Computed values

Calculations on an In atom (with a share of the trapped electrons; neighbours O at 2.14, 2.18, 2.23, 2.32 and 2.45 Å; nearest metal In at 3.03 Å; 2.69 Å from the defect) at interstitial H (charge -1; as a hydroxyl; nearest metals In at 2.6 Å, In at 2.7 Å, In at 2.7 Å, In at 3.0 Å and In at 3.1 Å) in amorphous In-Zn oxide (In:Zn = 5:1) with LAK on r2SCAN geometries (remark: such values missed their lab check, which had only other elements; a learned potential made the glass; it may ionize in a larger cell; metals trap two of the electrons, and in HSE06 such forms are almost never as stable as charge +1; includes a lasting rearrangement of the glass) yield a ¹¹⁵In nuclear quadrupole coupling constant (C_Q) of -197 MHz and a quadrupolar asymmetry parameter η_Q of 0.62.